Compound; Symmetry; System; Method; Remark; E_form [eV]
monoclinic W2MoSi6; No. 12; neutral Si vacancy defect (v(Si)) (next to 5 Si and 5 W), 27-atom supercell, referenced to the pure elements; r2SCAN; -; 2.90
orthorhombic MgZn3F8; No. 71; neutral F vacancy defect (v(F)) (site 2 of 3), 36-atom supercell, referenced to the pure elements; PBEsol; -; 5.35
monoclinic HfZrS2Se2; No. 6; neutral H interstitial (H(i)), 24-atom supercell, referenced to the pure elements; PBE+D3(BJ); -; 0.71
B1 lanthanum antimonide; -; neutral native Sb interstitial (Sb(i)), 32-atom supercell, La-rich conditions; PBE; -; 5.20
rhombohedral calcium nitride bromide; No. 166; neutral Ca vacancy defect (v(Ca)), (0001) biaxial strain ε = +2.25% (indexed on the ordered crystal's axes), 28 atoms per cell, elemental reference states; PBEsol; -; 5.18
hexagonal WMoSe4; No. 187; neutral W vacancy defect (v(W)), 24-atom supercell, referenced to the pure elements; r2SCAN; doubtful: it includes the strain energy of another functional's geometry; 4.92
monoclinic Hf2Zr3N5; No. 12; neutral N vacancy defect (v(N)) (next to 6 Hf), 30-atom supercell, referenced to the pure elements; PET-OMAD-S (machine-learned potential); -; 3.50
Ti2NbAl9; C2/m; neutral Ti vacancy, 36-atom cell, from the pure elements; PBEsol; -; 2.50
trigonal Sn3S2Se; No. 164; neutral native Se interstitial (Se(i)), 24-atom supercell, referenced to the pure elements; LDA; doubtful; 3.14
monoclinic Y2GeSiO7; No. 8; neutral Y vacancy defect (v(Y)), 33-atom supercell, referenced to the pure elements; MACE-MPA-0+D3(BJ) (machine-learned potential); -; 14.49
rhombohedral TaWMoN3; No. 146; neutral Mo vacancy defect (v(Mo)), 24-atom supercell, referenced to the pure elements; MACE-MPA-0 (machine-learned potential); -; 0.21
B2 cobalt aluminide; -; neutral Al antisite on the Co site (Al(Co)), 32-atom supercell, Co-rich conditions; PBE; -; 3.07
Al3GaP4; P-43m; neutral P vacancy, 32-atom cell, from the pure elements; r2SCAN; doubtful: it includes the strain energy of another functional's geometry; 4.64
tetragonal trinickel tetrasulfide; No. 141; neutral Ni antisite on the S site (Ni(S)), 28-atom supercell, Ni-rich conditions; MACE-MPA-0 (machine-learned potential); -; 1.68
Pt3PdSi4; Pm; neutral Si vacancy (site 2 of 4), 32-atom cell, from the pure elements; PBEsol; -; 1.01
γ-lithium aluminate; -; neutral O vacancy defect (v(O)), 32-atom supercell, referenced to the pure elements; BLYP; doubtful: it includes the strain energy of another functional's geometry; 6.31
monoclinic MgHgSe2; No. 8; neutral Hg vacancy defect (v(Hg)), biaxially strained by +2% in the (10-10) plane ({211} in cubic notation), cell of 36 atoms, elemental reference states; MACE-MPA-0 (machine-learned potential); -; 1.13
tetragonal WSi2; I4/mmm; neutral Si vacancy, 27-atom cell, Si-rich; PBE; doubtful: it includes the strain energy of another functional's geometry; 2.32
Bi2InSbTe6; -; neutral Te vacancy (next to 2 Bi and 1 In) in a sheet, 20-atom cell, from the pure elements; SCAN; doubtful: it includes the strain energy of another functional's geometry; 1.18
orthorhombic KYPt2P2; No. 25; neutral K vacancy defect (v(K)), 24-atom supercell, referenced to the pure elements; PET-MAD-S 1.6 (machine-learned potential); -; 1.68
orthorhombic Co3NiSi8; No. 65; neutral Si vacancy defect (v(Si)) (next to 3 Co and 1 Ni), 24-atom supercell, referenced to the pure elements; MACE-MPA-0 (machine-learned potential); -; 1.90
monoclinic GaAlN2; No. 8; neutral Al antisite on the Ga site (Al(Ga)) (site 1 of 3), 48-atom supercell, referenced to the pure elements; MACE-MPA-0 (machine-learned potential); -; -1.86
rhombohedral InGa3AlP5; No. 160; neutral In antisite on the P site (In(P)) (site 3 of 5), 40-atom supercell, referenced to the pure elements; PET-OMat-S (machine-learned potential); -; 3.41
trigonal Ga2AlN3; No. 156; neutral Al vacancy defect (v(Al)) (site 1 of 2), 36-atom supercell, referenced to the pure elements; r2SCAN; doubtful: it includes the strain energy of another functional's geometry; 9.02
Pb3SSe2; Immm; neutral S interstitial, 30-atom cell, from the pure elements; LDA; -; 1.01
ceria (CeO2); -; neutral Ce vacancy defect (v(Ce)), 24-atom supercell, Ce-rich conditions; SevenNet-l3i5 (machine-learned potential); -; 16.63
tetragonal hafnium oxide; -; neutral Hf vacancy defect (v(Hf)), +3% biaxial (001) strain, 24-atom supercell, O-rich conditions; WC; doubtful: it includes the strain energy of another functional's geometry; 5.14
trigonal MoWS2Te2; No. 156; neutral Te antisite on the S site (Te(S)) (next to 3 Mo), 24-atom supercell, referenced to the pure elements; PBE; doubtful: it includes the strain energy of another functional's geometry; 1.49
HPbOBr; Pnma; neutral Pb-on-Br antisite, 32-atom cell, from the pure elements; TPSS; doubtful: it includes the strain energy of another functional's geometry; 4.38
Ga2PAs; R3m; neutral Ga-on-As antisite (site 2 of 2), 32-atom cell, from the pure elements; MS2; doubtful: it includes the strain energy of another functional's geometry; 1.92
orthorhombic Cu2SeTe; No. 25; neutral Se vacancy defect (v(Se)), 32-atom supercell, referenced to the pure elements; LDA; doubtful: it includes the strain energy of another functional's geometry; 1.11
cubic Sr4SiIBr3; No. 215; neutral Br antisite on the Si site (Br(Si)), 36-atom supercell, referenced to the pure elements; LDA; -; -2.74